When the (100) surface of K4AgCl5 (space group I4) (9.5 Å film) is calculated with N12-SX, the computed minimum direct band gap is 4.662 eV.

When SrCaGe (space group P4/nmm) is calculated with TASK, the computed minimum direct band gap is 1.440 eV.

When a NaBTiO$_4$(100) slab (space group I-4) (12.3 Å slab) is calculated with HISS, the computed minimum direct band gap is 3.054 eV.

We ran GGA-PBEsol on a CaCu$_2$O$_3$(100) slab (space group Pmmn) (8.1 Å slab) and found that its computed minimum direct band gap is 0.455 eV.